Calculated properties

formula & space group & case & functional & remark & Fermi contact hyperfine parameter a of ¹¹⁵In [MHz] & anisotropic ¹¹⁵In hyperfine interaction constant b (A∥ = a + 2b) [MHz] \\
\hline
bixbyite indium sesquioxide & Ia-3, no. 206 & substitutional Fe impurity at the In site (FeIn), charge +2, spin 3/2, on the In site with 6 O at a mean 2.18 Å, about S6 symmetry, nucleus: In with 6 O at 2.13 to 2.23 Å, 6.35 Å from the atom with the most spin, mean of 6 alike & DD-PBE0 on HSE06 geometries & the isotropic part lacks core polarization & 0.92 & 0.07 \\